DFT results

Task: estimate the r2SCAN+rVV10 result for the etch step (*Ge)2(*SiH)Ge• + HF(g) → (*Ge)2(*SiH)GeF + H(g) (the dangling bond taking F from HF) on Si0.5Ge0.5(100)-(2×1), with one H on each dimer atom (1.22 nm² cell) (remark: one random arrangement of the alloy).
Answer: change in the cell's outward dipole (after the step, with any gaseous product gone, from the surface before the step) -0.21 e Å

Task: estimate the r2SCAN+rVV10 result for the reaction SiH2(NHtBu)2 → SiH2(NHtBu)* + NHtBu* (dissociative adsorption) on bare Si(100)-p(2×2) with buckled dimers (1.18 nm² cell) (remark: crowded by its periodic images).
Answer: change in the cell's outward dipole (at the transition state, from the surface before the step) 0.43 e Å and Hirshfeld charge of the reacting N atom (at the transition state) -0.15 e

Task: estimate the r2SCAN+rVV10 result for the etch step (*O)2SiF2 + HF(g) + H2O(g) → (*O)SiF3 + *OH + H2O(g) (HF breaking the Si-O back bond, with H2O as the proton's relay; once the site has reacted with 1 HF) on α-cristobalite SiO2(101) surface with 4.9 NH2 groups per nm² (1.63 nm² cell) (remark: the surface is metastable, as it has a lower form).
Answer: change in the cell's outward dipole (after the step, with any gaseous product gone, from the surface before the step) -0.01 e Å

Task: estimate the r2SCAN+rVV10 result for the etch step (*Ge)(*GeH)2Ge(OCH3) + HCl(g) → (*Ge)(*GeH)GeCl(OCH3) + *GeH2 (HCl breaking the Ge-Ge chain bond) on hydrogen-terminated germanium (110) with one Ge-H bond per top-layer atom (1.36 nm² cell).
Answer: change in the cell's outward dipole (at the transition state, from the surface before the step) -0.54 e Å, Hirshfeld charge of the reacting Cl atom (at the transition state) -0.29 e, Hirshfeld charge of the reacting H atom (at the transition state) -0.04 e and change in the cell's outward dipole (with the products adsorbed, from the surface before the step) -0.15 e Å

Q: What does r2SCAN+rVV10 give for the reaction N-H* + InCl3 → N-InCl2* + HCl (first ligand exchange) on β-Si3N4(0001) slab with 6.0 NH2 and 6.0 NH surface sites per nm² (1.50 nm² cell)?
A: The change in the cell's outward dipole (after the step, with any gaseous product gone, from the surface before the step) is -1.12 e Å.